{"formula": "IrInGa", "sg": "Pnma", "xc": "DFT-r2SCAN", "PDOS(EF) of iridium 5d orbitals per eV per atom of Ir": 0.31, "PDOS(EF) of indium 5s orbitals per eV per atom of In": 0.054, "PDOS(EF) of indium 5p orbitals per eV per atom of In": 0.20, "PDOS(EF) of gallium 4s orbitals per eV per atom of Ga": 0.029, "PDOS(EF) of gallium 4p orbitals per eV per atom of Ga": 0.19}
{"formula": "La3Pd3Ag", "sg": "C2/m", "xc": "DFT-r2SCAN", "PDOS(EF) of lanthanum 5d orbitals per eV per atom of La": 0.93, "PDOS(EF) of lanthanum 4f orbitals per eV per atom of La": 0.083, "PDOS(EF) of palladium 4d orbitals per eV per atom of Pd": 0.12, "PDOS(EF) of silver 4d orbitals per eV per atom of Ag": 0.038}
{"formula": "NiGa2Al6", "sg": "P-62m", "xc": "DFT-r2SCAN", "PDOS(EF) of nickel 3d orbitals per eV per atom of Ni": 0.12, "PDOS(EF) of gallium 4s orbitals per eV per atom of Ga": 0.019, "PDOS(EF) of gallium 4p orbitals per eV per atom of Ga": 0.18, "PDOS(EF) of aluminum 3p orbitals per eV per atom of Al": 0.13}
{"formula": "Cu6ZnGe", "sg": "P-6m2", "xc": "DFT-r2SCAN", "PDOS(EF) of copper 3d orbitals per eV per atom of Cu": 0.098, "PDOS(EF) of zinc 3d orbitals per eV per atom of Zn": 0.006, "PDOS(EF) of germanium 4s orbitals per eV per atom of Ge": 0.087, "PDOS(EF) of germanium 4p orbitals per eV per atom of Ge": 0.37}
{"formula": "ZnGa3Al3", "sg": "P63/m", "xc": "DFT-r2SCAN", "PDOS(EF) of zinc 3d orbitals per eV per atom of Zn": 0.015, "PDOS(EF) of gallium 4s orbitals per eV per atom of Ga": 0.12, "PDOS(EF) of gallium 4p orbitals per eV per atom of Ga": 0.25, "PDOS(EF) of aluminum 3p orbitals per eV per atom of Al": 0.26}
{"formula": "Sc6In2O", "sg": "Fm-3m", "xc": "DFT-r2SCAN", "PDOS(EF) of scandium 3d orbitals per eV per atom of Sc": 0.97, "PDOS(EF) of indium 5s orbitals per eV per atom of In": 0.003, "PDOS(EF) of indium 5p orbitals per eV per atom of In": 0.099, "PDOS(EF) of oxygen 2p orbitals per eV per atom of O": 0.064}
{"formula": "Ba4SrLa3Te8", "sg": "R-3m", "xc": "r2SCAN+rVV10", "PDOS(EF) of barium 5d orbitals per eV per atom of Ba": 0.52, "PDOS(EF) of strontium 4d orbitals per eV per atom of Sr": 0.29, "PDOS(EF) of lanthanum 5d orbitals per eV per atom of La": 1.05, "PDOS(EF) of lanthanum 4f orbitals per eV per atom of La": 0.16, "PDOS(EF) of tellurium 5s orbitals per eV per atom of Te": 0.002, "PDOS(EF) of tellurium 5p orbitals per eV per atom of Te": 0.051}
{"formula": "Ba2Au5Sn3", "sg": "Ibam", "xc": "DFT-r2SCAN", "PDOS(EF) of barium 5d orbitals per eV per atom of Ba": 0.55, "PDOS(EF) of gold 5d orbitals per eV per atom of Au": 0.10, "PDOS(EF) of tin 5s orbitals per eV per atom of Sn": 0.051, "PDOS(EF) of tin 5p orbitals per eV per atom of Sn": 0.62}
{"formula": "V12PtAl3", "sg": "Pmmm", "xc": "DFT-r2SCAN", "PDOS(EF) of vanadium 3d orbitals per eV per atom of V": 1.24, "PDOS(EF) of platinum 5d orbitals per eV per atom of Pt": 0.17, "PDOS(EF) of aluminum 3p orbitals per eV per atom of Al": 0.24}
{"formula": "Nb5Ga13", "sg": "Cmmm", "xc": "DFT-r2SCAN", "PDOS(EF) of niobium 4d orbitals per eV per atom of Nb": 0.81, "PDOS(EF) of gallium 4s orbitals per eV per atom of Ga": 0.012, "PDOS(EF) of gallium 4p orbitals per eV per atom of Ga": 0.072}
{"formula": "WMo2Fe", "sg": "Cmmm", "xc": "DFT-r2SCAN", "PDOS(EF) of tungsten 5d orbitals per eV per atom of W": 0.30, "PDOS(EF) of molybdenum 4d orbitals per eV per atom of Mo": 0.51, "PDOS(EF) of iron 3d orbitals per eV per atom of Fe": 0.42}
{"formula": "CrPt6Ga", "sg": "P4/mmm", "xc": "DFT-r2SCAN", "PDOS(EF) of chromium 3d orbitals per eV per atom of Cr": 2.35, "PDOS(EF) of platinum 5d orbitals per eV per atom of Pt": 1.05, "PDOS(EF) of gallium 4s orbitals per eV per atom of Ga": 0.047, "PDOS(EF) of gallium 4p orbitals per eV per atom of Ga": 0.15}
{"formula": "MgTiAu2", "sg": "Fm-3m", "xc": "DFT-r2SCAN", "PDOS(EF) of titanium 3d orbitals per eV per atom of Ti": 1.73, "PDOS(EF) of gold 5d orbitals per eV per atom of Au": 0.12}
{"formula": "Sr2Pd5Ag5", "sg": "Pmmm", "xc": "DFT-r2SCAN", "PDOS(EF) of strontium 4d orbitals per eV per atom of Sr": 0.15, "PDOS(EF) of palladium 4d orbitals per eV per atom of Pd": 0.23, "PDOS(EF) of silver 4d orbitals per eV per atom of Ag": 0.030}
{"formula": "Sc3FeAl3Sn2", "sg": "P-62m", "xc": "DFT-r2SCAN", "PDOS(EF) of scandium 3d orbitals per eV per atom of Sc": 0.19, "PDOS(EF) of iron 3d orbitals per eV per atom of Fe": 0.20, "PDOS(EF) of aluminum 3p orbitals per eV per atom of Al": 0.024, "PDOS(EF) of tin 5s orbitals per eV per atom of Sn": 0.001, "PDOS(EF) of tin 5p orbitals per eV per atom of Sn": 0.029}
{"formula": "Y3CTe2", "sg": "Immm", "xc": "r2SCAN+rVV10", "PDOS(EF) of yttrium 4d orbitals per eV per atom of Y": 0.61, "PDOS(EF) of carbon 2p orbitals per eV per atom of C": 0.085, "PDOS(EF) of tellurium 5s orbitals per eV per atom of Te": 0.004, "PDOS(EF) of tellurium 5p orbitals per eV per atom of Te": 0.075}
{"formula": "CaZr2F11", "sg": "Ibam", "xc": "DFT-r2SCAN", "PDOS(EF) of calcium 3d orbitals per eV per atom of Ca": 0.013, "PDOS(EF) of zirconium 4d orbitals per eV per atom of Zr": 0.013, "PDOS(EF) of fluorine 2p orbitals per eV per atom of F": 0.91}
{"formula": "Hf2CuGe4", "sg": "Cmcm", "xc": "DFT-r2SCAN", "PDOS(EF) of hafnium 5d orbitals per eV per atom of Hf": 0.44, "PDOS(EF) of copper 3d orbitals per eV per atom of Cu": 0.11, "PDOS(EF) of germanium 4s orbitals per eV per atom of Ge": 0.017, "PDOS(EF) of germanium 4p orbitals per eV per atom of Ge": 0.17}
{"formula": "Mg2Pd3Al9", "sg": "C2/c", "xc": "DFT-r2SCAN", "PDOS(EF) of palladium 4d orbitals per eV per atom of Pd": 0.090, "PDOS(EF) of aluminum 3p orbitals per eV per atom of Al": 0.19}
{"formula": "CuMnNbS4", "sg": "Imma", "xc": "DFT-r2SCAN", "PDOS(EF) of copper 3d orbitals per eV per atom of Cu": 0.18, "PDOS(EF) of manganese 3d orbitals per eV per atom of Mn": 0.37, "PDOS(EF) of niobium 4d orbitals per eV per atom of Nb": 0.82, "PDOS(EF) of sulfur 3p orbitals per eV per atom of S": 0.24}
{"formula": "Nb3CoC", "sg": "Cmcm", "xc": "DFT-r2SCAN", "PDOS(EF) of niobium 4d orbitals per eV per atom of Nb": 0.76, "PDOS(EF) of cobalt 3d orbitals per eV per atom of Co": 0.64, "PDOS(EF) of carbon 2p orbitals per eV per atom of C": 0.060}
{"formula": "Ra4AmO5", "sg": "I4", "xc": "DFT-r2SCAN", "PDOS(EF) of radium 6d orbitals per eV per atom of Ra": 0.027, "PDOS(EF) of americium 6d orbitals per eV per atom of Am": 0.017, "PDOS(EF) of americium 5f orbitals per eV per atom of Am": 1.22, "PDOS(EF) of oxygen 2p orbitals per eV per atom of O": 0.011}
{"formula": "Zr5Al3N", "sg": "P63/mcm", "xc": "DFT-r2SCAN", "PDOS(EF) of zirconium 4d orbitals per eV per atom of Zr": 0.79, "PDOS(EF) of aluminum 3p orbitals per eV per atom of Al": 0.36, "PDOS(EF) of nitrogen 2p orbitals per eV per atom of N": 0.083}
{"formula": "Ca2LaNi4In2", "sg": "C2/m", "xc": "DFT-r2SCAN", "PDOS(EF) of calcium 3d orbitals per eV per atom of Ca": 0.27, "PDOS(EF) of lanthanum 5d orbitals per eV per atom of La": 0.64, "PDOS(EF) of lanthanum 4f orbitals per eV per atom of La": 0.067, "PDOS(EF) of nickel 3d orbitals per eV per atom of Ni": 0.56, "PDOS(EF) of indium 5s orbitals per eV per atom of In": 0.041, "PDOS(EF) of indium 5p orbitals per eV per atom of In": 0.60}
{"formula": "Eu2TlIn3", "sg": "P3m1", "xc": "DFT-r2SCAN", "PDOS(EF) of europium 5d orbitals per eV per atom of Eu": 0.16, "PDOS(EF) of europium 4f orbitals per eV per atom of Eu": 0.13, "PDOS(EF) of thallium 6s orbitals per eV per atom of Tl": 0.014, "PDOS(EF) of thallium 6p orbitals per eV per atom of Tl": 0.072, "PDOS(EF) of indium 5s orbitals per eV per atom of In": 0.014, "PDOS(EF) of indium 5p orbitals per eV per atom of In": 0.075}
{"formula": "HfZrGe", "sg": "I4/mmm", "xc": "DFT-r2SCAN", "PDOS(EF) of hafnium 5d orbitals per eV per atom of Hf": 0.78, "PDOS(EF) of zirconium 4d orbitals per eV per atom of Zr": 0.74, "PDOS(EF) of germanium 4s orbitals per eV per atom of Ge": 0.009, "PDOS(EF) of germanium 4p orbitals per eV per atom of Ge": 0.16}
{"formula": "La6Sn2SbTe3", "sg": "C2/m", "xc": "r2SCAN+rVV10", "PDOS(EF) of tellurium 5s orbitals per eV per atom of Te": 0.001, "PDOS(EF) of tellurium 5p orbitals per eV per atom of Te": 0.044}
{"formula": "La2IrBr", "sg": "R-3m", "xc": "r2SCAN+rVV10", "PDOS(EF) of lanthanum 5d orbitals per eV per atom of La": 0.43, "PDOS(EF) of lanthanum 4f orbitals per eV per atom of La": 0.048, "PDOS(EF) of iridium 5d orbitals per eV per atom of Ir": 0.046, "PDOS(EF) of bromine 4p orbitals per eV per atom of Br": 0.017}
{"formula": "Y2Pd2Ag", "sg": "P4/mbm", "xc": "DFT-r2SCAN", "PDOS(EF) of yttrium 4d orbitals per eV per atom of Y": 0.79, "PDOS(EF) of palladium 4d orbitals per eV per atom of Pd": 0.11, "PDOS(EF) of silver 4d orbitals per eV per atom of Ag": 0.041}
{"formula": "ordered Sr0.75Ca0.25Sn3", "sg": "P4/mmm", "xc": "DFT-r2SCAN", "PDOS(EF) of strontium 4d orbitals per eV per atom of Sr": 0.19, "PDOS(EF) of calcium 3d orbitals per eV per atom of Ca": 0.16, "PDOS(EF) of tin 5s orbitals per eV per atom of Sn": 0.024, "PDOS(EF) of tin 5p orbitals per eV per atom of Sn": 0.22}
{"formula": "Sc2Mg2CuAgAu2", "sg": "P-4m2", "xc": "DFT-r2SCAN", "PDOS(EF) of scandium 3d orbitals per eV per atom of Sc": 1.12, "PDOS(EF) of copper 3d orbitals per eV per atom of Cu": 0.11, "PDOS(EF) of silver 4d orbitals per eV per atom of Ag": 0.053, "PDOS(EF) of gold 5d orbitals per eV per atom of Au": 0.072}
{"formula": "CaMg14Hf", "sg": "P4/mmm", "xc": "DFT-r2SCAN", "PDOS(EF) of calcium 3d orbitals per eV per atom of Ca": 0.75, "PDOS(EF) of hafnium 5d orbitals per eV per atom of Hf": 1.94}